{"compound": "Eu3Ga5", "space_group": "Cmcm", "method": "DFT-PBE", "theoretical band gap [eV]": 0.00}
{"compound": "Tl3PO4", "space_group": "Fm-3m", "method": "DFT-HSE06", "theoretical band gap [eV]": 0.67}
{"compound": "Tl3NbTe4", "space_group": "No. 121", "method": "r2SCAN+rVV10", "theoretical band gap [eV]": 0.00}
{"compound": "RbAuBrCl2", "space_group": "No. 83", "method": "DFT-HSE06", "theoretical band gap [eV]": 0.35}
{"compound": "SrHf(BO3)2", "space_group": "No. 148", "method": "DD-r2SCANH with spin-orbit coupling", "theoretical band gap [eV]": 8.85}
{"compound": "Ag3NbSe4", "space_group": "No. 215", "system": "start: r²SCAN", "method": "GW (G0W0@r2SCAN)", "theoretical band gap [eV]": 2.47}
{"compound": "Hf2IBr3", "space_group": "No. 31", "method": "r2SCAN+rVV10", "theoretical band gap [eV]": 0.77}
{"compound": "LaAsTe", "space_group": "No. 62", "method": "DFT-HSE06", "theoretical band gap [eV]": 0.43}
{"compound": "Nb6RhSn", "space_group": "Pm-3", "method": "DFT-PBE", "theoretical band gap [eV]": 0.00}
{"compound": "Y4AsP3", "space_group": "No. 166", "method": "DFT-HSE06", "theoretical band gap [eV]": 0.00}
{"compound": "barium carbide (BaC2)", "space_group": "No. 166", "system": "no spin", "method": "DFT-HSE06", "theoretical band gap [eV]": 3.82}
{"compound": "HgGeTeO6", "space_group": "P312", "method": "r2SCANh", "theoretical band gap [eV]": 2.24}
{"compound": "CsTaSe3", "space_group": "No. 194", "method": "DFT-HSE06", "theoretical band gap [eV]": 0.00}
{"compound": "Sr5Cu2F12", "space_group": "P4/mmm", "method": "DFT-HSE06", "theoretical band gap [eV]": 3.58}
{"compound": "inverse trirutile Cr2WO6", "method": "DFT-HSE06", "theoretical band gap [eV]": 2.83}
{"compound": "CsLiBr2", "space_group": "P4/nmm", "method": "DFT-r2SCAN", "theoretical band gap [eV]": 4.97}
{"compound": "Cs2InGaBr6", "space_group": "No. 225", "method": "DFT-HSE06", "theoretical band gap [eV]": 0.76}
{"compound": "CaRu2Ge2", "space_group": "I4/mmm", "method": "DFT-r2SCAN", "theoretical band gap [eV]": 0.00}
{"compound": "BaMgO2", "space_group": "No. 152", "method": "DFT-HSE06", "theoretical band gap [eV]": 4.75}
{"compound": "NaBaAs", "space_group": "No. 129", "method": "DD-r2SCANH with spin-orbit coupling", "theoretical band gap [eV]": 1.16}
{"compound": "Rb2NaGdCl6", "space_group": "No. 87", "method": "r2SCAN+rVV10", "theoretical band gap [eV]": 4.45}
{"compound": "ScNbNi2Sn2", "space_group": "No. 160", "method": "DFT-r2SCAN", "theoretical band gap [eV]": 0.00}
{"compound": "MgTiTe2", "space_group": "No. 164", "method": "DFT-r2SCAN", "theoretical band gap [eV]": 0.36}
{"compound": "LiTlO2", "space_group": "No. 156", "method": "DFT-HSE06", "theoretical band gap [eV]": 0.93}